Calculations on P-3m1 NiTe2(0001) on Pmc21 AlInN2(110) [wurtzite (10-10)] with r2SCAN+rVV10 (remark: this method failed a lab check: work of separation) yield an ideal work of separation (W_sep) of 0.901 J/m^2.
With r2SCAN+rVV10, we obtain for orthorhombic InOF(101) grown on cubic FeSi(110) an ideal work of separation (W_sep) of 1.69 J/m^2, a minimum distance across the interface d_min of 1.66 Å and an interfacial dipole shift of 0.132 eV.
Calculations on a ZrS2/WS2 van der Waals heterostructure with HSE06 with r2SCAN's spin-orbit shift yield a calculated Eg(WS2) of 2.04 eV and a calculated Eg(ZrS2) of 1.98 eV.
With r2SCAN+rVV10, we obtain for B2 LiTl(100) grown on cubic HfC(100) an ideal work of separation (W_sep) of 1.47 J/m^2, a minimum distance across the interface d_min of 2.17 Å and a V_CPD of -0.410 eV.
Calculations on AgMg(110) on TiN(001) (rock salt structure) with r2SCAN+rVV10 yield a separation work of 1.19 J/m^2, a work of adhesion (lesser of the work of separation and twice the metal surface energy) of 1.19 J/m^2, a Young–Dupré contact angle of 84.5 deg and an interlayer distance at the interface of 2.60 Å.
With r2SCAN+rVV10, we obtain for P63/mcm Hf5Ge3(0001) on Fm-3m Ir(111) an ideal work of separation (W_sep) of 4.68 J/m^2, a minimum distance across the interface d_min of 2.52 Å and a V_CPD of -2.31 eV.
Calculations on hexagonal Hf(0001) grown on rhombohedral KLaS2(0001) with r2SCAN+rVV10 (remark: this method failed a lab check: work of separation) yield an ideal work of separation (W_sep) of 0.237 J/m^2.
Calculations on monolayer MoSSe (Se side down) on a NiSi2(111) electrode with r2SCAN+rVV10 with HSE06 band edges (remark: this method failed a lab check: a barrier's change between two contacts, against spectra) yield an electron injection barrier of 0.835 eV and a hole injection barrier of 1.11 eV.
Calculations on cubic VN(100) grown on cubic BaSnO3(100) with r2SCAN+rVV10 (remark: this method failed a lab check: work of separation) yield an ideal work of separation (W_sep) of 2.64 J/m^2.
With r2SCAN+rVV10, we obtain for trigonal La2O2Se(0001) grown on rhombohedral RbTmO2(0001) an ideal work of separation (W_sep) of 0.184 J/m^2, a minimum distance across the interface d_min of 3.43 Å and an interfacial dipole shift of 0.517 eV.
With r2SCAN+rVV10, we obtain for face-centered cubic Pd(111) grown on trigonal SrMg2As2(0001), fit 2 a minimum distance across the interface d_min of 2.42 Å and an interfacial dipole shift of 1.93 eV.
Calculations on SnSe2 on Bi2Te2Se with r2SCAN+rVV10 with HSE06 band edges (remark: this method failed a lab check: barrier for holes) yield a ΔEv (Bi2Te2Se relative to SnSe2) of 0.775 eV.
With r2SCAN+rVV10, we obtain for tetragonal ZnSiAs2(100) grown on tetragonal CaHI(001) an ideal work of separation (W_sep) of 0.203 J/m^2, a minimum distance across the interface d_min of 3.53 Å and an interfacial dipole shift of -0.0107 eV.
With r2SCAN+rVV10, we obtain for Fm-3m Ag(111) on Cmcm ZrGe2(021) an ideal work of separation (W_sep) of 1.82 J/m^2, a minimum distance across the interface d_min of 2.50 Å and a V_CPD of -0.178 eV.
Calculations on PbZr0.5Sn0.5O3/PbSnO3 on KTaO3(001) with a dielectric-dependent hybrid + spin-orbit coupling yield a ΔEv (PbZr0.5Sn0.5O3 relative to PbSnO3) of 0.178 eV, a calculated Eg(PbZr0.5Sn0.5O3) of 3.10 eV and a calculated Eg(PbSnO3) of 3.18 eV.
Calculations on tetragonal CoSn2(110) grown on hexagonal Be(10-11) with r2SCAN+rVV10 yield an ideal work of separation (W_sep) of 1.90 J/m^2, a minimum distance across the interface d_min of 2.16 Å and a V_CPD of -0.672 eV.